Simulation summary

Formula	Symmetry	Theory	Result
cubic AlIrNb6 (110) surface	Pm-3	r2SCAN	workfunction 4.01 eV
K4Dy3BiS8	R-3m	Meep, on r2SCAN with the gap of HSE06	wire-grid polarizer extinction ratio at 193 nm 25.8 dB; wire grid polarizer transmission (193 nm) 29 %
trigonal CdMg2O3 (10-12) surface	P-3m1	r2SCAN	E_surf 0.88 J/m²
GaCrF6	P312	r2SCAN+U	mean sound velocity (Debye average) 3.90 km s⁻¹; fastest elastic wave speed in any crystal direction 6.68 km s⁻¹; lowest elastic wave velocity along any direction 3.09 km s⁻¹; characteristic acoustic impedance of the polycrystalline material 27.3 MRayl; minimum lattice thermal conductivity at room temperature (Cahill model) 1.24 W/(m K)